Calculated properties

cubic CoSi (cobalt silicide) in P2$_{1}$3, #198, suspended (100)-oriented film, 0.66 nm in thickness,, 12 atomic layers, both faces Co/Si-terminated and cut 0.87 Å above the next Co/Si layer, with 5.2 Cl atoms/nm² adsorbed in an ordered layer on the top face, 300 K, current along the less conductive in-plane <100> axis
functional: RPBE on rescaled r2SCAN geometries
remark: not checked against measurements; a lower magnetic state may have been missed; functionals differ widely on its moments; for the clean film: very sensitive to the Fermi level
ratio to the clean film's ballistic conductance (along the same crystal direction): 0.808

orthorhombic TiSi$_{2}$ (titanium silicide) in Fddd, #70, suspended (001)-oriented film, 1.07 nm in thickness,, with a the shortest axis and c the longest, 5 atomic layers, with 5.1 Cl atoms/nm² adsorbed in an ordered layer on the top face, 300 K, current along [1-10]
functional: RPBE on rescaled r2SCAN geometries
remark: not checked against measurements; for the clean film: functionals differ widely on its moments
ratio to the clean film's ballistic conductance (along the same crystal direction): 0.951